Calculated properties

We ran r2SCAN+rVV10 on C12H12BrPS (space group P-1) and found that its average electron effective mass is 7.00 m_0. When C7H10FO7PS (space group P-1) is calculated with r2SCAN+rVV10, the average electron effective mass is 20.00 m_0. We ran r2SCAN on O8 Rb1 Sc1 Se2 (space group P-3) and found that its average electron effective mass is 2.30 m_0. We ran r2SCAN+rVV10 on Rb2AgAmBr6 (space group C2/m) and found that its average electron effective mass is 4.00 m_0. We ran r2SCAN on Cd2 Ir1 K2 O6 (space group C2/m) and found that its average electron effective mass is 1.50 m_0. We ran r2SCAN+U+rVV10 on Br8 Cr1 In2 (space group C2/m) and found that its average electron effective mass is 9.60 m_0. When KNaAl2Br8 (space group R-3) is calculated with r2SCAN+rVV10, the average electron effective mass is 0.36 m_0. We ran r2SCAN+rVV10 on YPuI6 (space group C2) and found that its average electron effective mass is 27.00 m_0. When C8H7IO (space group Cc) is calculated with r2SCAN+rVV10, the average electron effective mass is 15.00 m_0. When Na2MnCl5 (space group Cmcm) is calculated with r2SCAN+U+rVV10, the average electron effective mass is 12.00 m_0. When cubic RbZnF3 is calculated with r2SCAN, the average electron effective mass is 0.45 m_0. When Ba4 N5 Pu1 (space group I4) is calculated with r2SCAN, the average electron effective mass is 14.00 m_0.